Computed values

Calculations on the reaction Ni(CH2CHCH2)2* → Ni(CH2CHCH2)(CH2CCH2)* + H* on Ni-terminated δ-Ni2Si(100) (axes b < a < c) precovered with 22.9 Ni per nm² (1.05 nm² cell) with optB88-vdW//rev-vdW-DF2 (remark: the same calculation in rev-vdW-DF2 missed its lab check on clean surfaces' barriers; the program warned about an electronic state; the clean surface was searched harder than the layer; only an estimate, as no saddle converged; it binds differently on the clean surface) yield an energy of the transition state less that on the clean surface, both relative to the gas of -0.66 eV.

Calculations on a molybdenum dopant on a gallium site in monoclinic Ga2O3 (gallium site having 6 oxygen neighbours, mean distance 2.00 Å, excess of spin-up over spin-down worth 2 μB at charge +1 and 3 μB at charge 0) with HISS (remark: such values missed their lab check) yield a relaxation energy (charge +1, from the geometry of charge 0) of 1.07 eV, a Huang Rhys factor (charge +1, from the geometry of charge 0) of 17, an effective phonon energy (charge +1, along the +1/0 configuration coordinate) of 57 meV, a relaxation energy (charge 0, from the geometry of charge +1) of 1.09 eV, a Huang Rhys factor (charge 0, from the geometry of charge +1) of 18 and an effective phonon energy (charge 0, along the +1/0 configuration coordinate) of 54 meV.

Calculations on interstitial H (charge 0; as unbonded H; nearest metals Zn at 2.4 Å, Ga at 2.6 Å, Ga at 2.7 Å, Ga at 2.7 Å and Ga at 2.8 Å) in amorphous oxide of Ga and Zn in the atomic ratio 5:1 with LAK on r²SCAN geometries (remark: not checked against measurements; a learned potential made the glass; this form is never the stable one in HSE06) yield a standard deviation of the whole ESR pattern from In, Ga and H hyperfine splittings of 22.7 mT, a standard deviation of the whole ESR pattern from In, Ga and H hyperfine splittings (without the nucleus that adds most) of 3.0 mT and a participation ratio of the spin (as a share of a cell of about 170 atoms) of 0.018.

With r²SCAN+rVV10, we obtain for polar orthorhombic (Pca21) HfO2 with Y on 12.5% of the cation sites and compensating vacancies on 3.12% of the O sites ((001) film at +2% biaxial strain, one quasi-random Hf28Y4O62 cell, single domain, axis 1 the long one and 3 along the polarization as counted from fluorite) (remark: not checked against measurements) a piezoelectric constant e33 of -1.83 C/m², a piezoelectric constant e31 of -2.57 C/m², a piezoelectric constant e32 of -1.71 C/m², a piezoelectric constant e15 of -0.42 C/m² and a piezoelectric constant e24 of 0.40 C/m².